- MnNi2In3 (P4/mmm), at 3 GPa: r2SCAN mean atomic volume 15.7 Å^3/atom
- Hf2ZrCo (Cmc21): PBEsol mean atomic volume 18.6 Å^3/atom
- Fe7InN2 (Fm-3m), +1.5% biaxial strain in the (001) plane, other dimensions held: r2SCAN DOS within ~0.2 eV of E_F 0.662 states/eV per atom, spin polarisation of the electronic states near the Fermi level -78.64 %, maximum site-projected spin moment 3.141 μB
- CoMn2S2O4 (Cm), uniaxially strained by -0.8% along [010]: r²SCAN+rVV10 length of lattice vector a 15.38 angstrom, unit cell dimension b 2.864 angstrom, c lattice constant 5.260 angstrom, ρ_calc 4.256 g/cc, average distance from each atom to its closest neighbor 1.972 angstrom, smallest first-neighbour distance of cobalt 1.890 angstrom